BaCa2Ir (space group Cmcm) / r²SCAN+rVV10 / imaginary part of the dielectric constant due to interband transitions at 0.5 eV 23 / imaginary part of the dielectric constant due to interband transitions at 0.75 eV 23 / imaginary part of the dielectric constant due to interband transitions at 1 eV 26 / imaginary part of the dielectric constant due to interband transitions at 1.25 eV 17 / imaginary part of the dielectric constant due to interband transitions at 1.5 eV 15 / imaginary part of the dielectric constant due to interband transitions at 2 eV 14
Y-Cu-Ag compound Y2Cu2Ag (space group Cmmm) / DFT-r2SCAN / N(E_F) 0.67 per eV per atom
Pd-Pt-Ga compound Pd4Pt5Ga4 (space group I4/m) / DFT-r2SCAN / bulk elastic modulus 196 GPa
KAg2FeV2O8 (space group P-3) / r²SCAN+U / magnetization M 0.00 Bohr magnetons per atom
Sr-Pt-In compound SrPtIn3 (space group Pnma) / DFT-r2SCAN / worst-axis ρ_0λ 55.0 ×10⁻¹⁶ Ω m²
C24H18Cl2N4O2 (space group P-1) / r²SCAN+rVV10 / CBM effective mass 2.20 mₑ
barium aluminum nitride (Ba3Al2N4) (space group C2/c) / DFT-r2SCAN / modulus of rigidity (G) 39.5 GPa / E 101 GPa / ν 0.29 / calculated density 5.51 g/cm^3 / hydrostatic bulk modulus 78.1 GPa / universal anisotropic index 0.81 [observed: Ba3Al2N4 (orthorhombic, Pnna): density = 5.457 g/cm³ (single crystal, calculated from lattice parameters)]
LaRhIrSnP (space group P4/nmm) / DFT-r2SCAN / optical dielectric constant (real part, 633 nm) 1.0 / Im(ε) at 633 nm 15
Ca-Rh-In compound Ca2Rh2In (space group C2/c) / DFT-r2SCAN / unscreened plasma energy of the conduction electrons 3.08 eV / lowest principal unscreened plasma frequency 2.82 eV / ħω of the lowest plasmon 10.39 eV / negative of the ratio of the real to the imaginary part of the permittivity at 633 nm 0.02 / solar energy absorption of an opaque layer 45 % / visible light transmission (VLT) through a 10 nm film 26 %
ScRuGa3 (space group Pm-3m) / DFT-r2SCAN / plasma frequency 3.65 eV / root mean square (RMS) electron velocity on the Fermi surface 5.65 ×10⁵ m/s / resistivity–mean free path product (ρλ) 21.8 ×10⁻¹⁶ Ω m²
Ba2Cm(BO3)2Cl (space group P21/m) / DFT-r2SCAN / B 2p orbital occupancy per atom 1.1 / VBM-referenced center of mass of the occupied B 2p partial DOS -4.84 eV / O 2p orbital occupancy per atom 5.0 / VBM-referenced center of mass of the occupied O 2p partial DOS -3.23 eV / Cl 3p orbital occupancy per atom 5.8 / VBM-referenced center of mass of the occupied Cl 3p partial DOS -2.91 eV
cesium silver magnesium chloride (Cs3AgMg2Cl8) (space group P-3m1) / r²SCAN+rVV10 / hole effective mass m_h* in the (001) plane 6.0 mₑ
Mg-Ti-Zn compound MgTiZn3 (space group P-1) / DFT-r2SCAN / Mg-site V_zz 0.72 ×10²¹ V/m² / asymmetry parameter of the electric field gradient at Mg 0.49 / Mg NQCC (absolute value) 3.44 MHz / Mg NQR frequency ν_NQR (highest line) 0.991 MHz / Ti-site V_zz -1.89 ×10²¹ V/m² / asymmetry parameter of the electric field gradient at Ti 0.56
Ba3Rh(BO3)3 (space group R-3) / DFT-r2SCAN / minimum boron–oxygen bond distance d_min 1.37 Å / minimum rhodium–oxygen bond distance d_min 2.06 Å / minimum barium–oxygen bond distance d_min 2.69 Å
Pd-Cu compound Pd3Cu7 (space group C2/m) / DFT-r2SCAN / unscreened plasma energy of the conduction electrons 6.26 eV / lowest principal unscreened plasma frequency 5.81 eV / negative of the ratio of the real to the imaginary part of the permittivity at 633 nm 0.64 / solar energy absorption of an opaque layer 32 % / visible light transmission (VLT) through a 10 nm film 29 % / hyperbolic bandwidth 0.00 eV
Ca6Mg7 (space group R-3m) / DFT-r2SCAN / bulk elastic modulus 28 GPa